Computed values

With DFT-LDA, we obtain for ordered W0.25Mo0.75Te2 [Imm2] a hole conductivity effective mass (directional harmonic mean) of 1.353 m_0.